Computed values

LaSc2Rh9 (C2/m, monoclinic) was studied in DFT (PBEsol), where its near-Fermi-level density of states (DOS, window half-width ≈ 0.4 eV) equals 1.031 states/eV per atom. An Al substitutional on Ga (Al_Ga) in Pd5GaP (P4/mmm, tetragonal) (1 of 4 replaced) was studied in BEEF-vdW, where its near-Fermi-level density of states (DOS, window half-width ≈ 0.4 eV) equals 0.208 states/eV per atom. Within vdW-DF-cx, TiCuAl4 (I4/mmm, tetragonal) is found to have a near-Fermi-level density of states (DOS, window half-width ≈ 0.4 eV) of 0.804 states/eV per atom. MnRh4NiGa2 (P4/mmm, tetragonal) was studied in BEEF-vdW, where its near-Fermi-level density of states (DOS, window half-width ≈ 0.4 eV) equals 0.732 states/eV per atom, its spin polarization near the Fermi level equals -3.73 % and its maximum site-projected spin moment equals 3.536 μ_B. Within r2SCAN+D3(BJ)-ATM, a Lu substitutional on La (Lu_La) (10-fold site) in La3Pt2 (R-3, rhombohedral) (1 of 18 replaced) is found to have a near-Fermi-level density of states (DOS, window half-width ≈ 0.4 eV) of 0.905 states/eV per atom. Within DFT (PBEsol), a neutral Ni vacancy (V_Ni) (site 2 of 4) in Ni9CuSi2 (P4/mmm, tetragonal) (48 atoms/cell) is found to have a near-Fermi-level density of states (DOS, window half-width ≈ 0.4 eV) of 1.093 states/eV per atom, a spin polarization near the Fermi level of -19.29 %, a total magnetic moment per cell of 6.969 μ_B and a maximum site-projected spin moment of 0.359 μ_B. Within DFT (PBEsol), a neutral Si vacancy (V_Si) (site 3 of 3) in Si3CGe2 (Cm, monoclinic) (36 atoms/cell) is found to have a near-Fermi-level density of states (DOS, window half-width ≈ 0.4 eV) of 0.179 states/eV per atom. Within DFT-LDA, Sc3As2Te (I4/mmm, tetragonal) is found to have a near-Fermi-level density of states (DOS, window half-width ≈ 0.4 eV) of 0.376 states/eV per atom. Within r2SCAN+D3(BJ), an As substitutional on S (As_S) (site 6 of 6) in Mo3ReS6Te2 (P1, triclinic) (1 of 12 replaced) is found to have a near-Fermi-level density of states (DOS, window half-width ≈ 0.4 eV) of 0.221 states/eV per atom. Within MN15-L, MgNiP (P63/mmc) is found to have a near-Fermi-level density of states (DOS, window half-width ≈ 0.4 eV) of 0.468 states/eV per atom. A neutral Ti antisite on the Ta site (Ti_Ta) in Ti2TaMo3 (P3m1, trigonal) (36 atoms/cell) was studied in DFT (PBEsol), where its near-Fermi-level density of states (DOS, window half-width ≈ 0.4 eV) equals 1.063 states/eV per atom. Within mBEEF, a neutral Ba vacancy (13-fold site) in Ba7Al4Ge9 (Fmm2) (40-atom cell) is found to have a near-Fermi-level density of states (DOS, window half-width ≈ 0.4 eV) of 0.261 states/eV per atom. Within r2SCAN meta-GGA, a Bi substitutional on Pb (Bi_Pb) (8-fold site) in Th5Pb4 (P63/mcm, hexagonal) (1 of 16 replaced) is found to have a near-Fermi-level density of states (DOS, window half-width ≈ 0.4 eV) of 0.759 states/eV per atom. NaCu3V4O12 (Im-3) was studied in HSE06 hybrid DFT, where its near-Fermi-level density of states (DOS, window half-width ≈ 0.4 eV) equals 0.201 states/eV per atom. Within DFT (PBEsol), a neutral Zn-on-Ag antisite (site 2 of 4) in Ag9Zn2Al (P4/mmm) (24-atom cell) is found to have a near-Fermi-level density of states (DOS, window half-width ≈ 0.4 eV) of 0.309 states/eV per atom. A neutral Sc vacancy (next to 8 Mg and 4 Sc) in Mg3Sc4Hf (P4/mmm) (32-atom cell) was studied in r2SCAN meta-GGA, where its near-Fermi-level density of states (DOS, window half-width ≈ 0.4 eV) equals 1.023 states/eV per atom.